{"compound": "WSSe", "space_group": "R3m, #160", "system": "freestanding sheet, 2-layer-thick film", "method": "PBE+D3(BJ)", "remark": "doubtful", "ionization potential (IP) [eV]": 4.3}
{"compound": "diamond-cubic Ge", "space_group": "Fd-3m", "system": "(110) surface, 4.1 Å film, hydrogen-capped", "method": "PBE", "ionization potential (IP) [eV]": 5.0}
{"compound": "(010) Li2PdO2 surface", "space_group": "Immm, #71", "system": "3.8 Å thick film", "method": "PBE", "ionization potential (IP) [eV]": 3.8}
{"compound": "(110) chalcopyrite Ga0.5Al0.5P surface", "system": "3.9 Å thick film", "method": "PBEsol", "ionization potential (IP) [eV]": 5.8}
{"compound": "WMoSe3Te", "system": "freestanding sheet", "method": "PBEsol", "remark": "doubtful", "ionization potential (IP) [eV]": 5.3}
{"compound": "monoclinic indium monoselenide", "system": "freestanding sheet, 1L", "method": "PBE+D3", "ionization potential (IP) [eV]": 5.4}
{"compound": "wurtzite AlP", "space_group": "P63mc", "system": "(11-20) surface, 13.5 Å film", "method": "PBEsol", "ionization potential (IP) [eV]": 5.7}
{"compound": "Nb2SeS3Br4", "space_group": "Cm, #8", "system": "freestanding sheet, 3-layer-thick film", "method": "PBE+D3(BJ)", "ionization potential (IP) [eV]": 5.4}
{"compound": "(001) aluminum phosphate surface", "space_group": "P2_1, #4", "system": "9.0 Å thick film", "method": "r2SCAN", "ionization potential (IP) [eV]": 8.2}
{"compound": "Hg2SiO4", "space_group": "Fddd, #70", "system": "freestanding sheet, 2-layer-thick film", "method": "LDA", "ionization potential (IP) [eV]": 7.1}
{"compound": "Al5P2As3", "space_group": "R3m", "system": "(11-20) surface, 6.0 Å film", "method": "rSCAN", "ionization potential (IP) [eV]": 5.7}
{"compound": "(001) MgHf2O5 surface", "space_group": "Cmcm, #63", "system": "10.4 Å thick film", "method": "HSE06@PBE", "ionization potential (IP) [eV]": 6.7}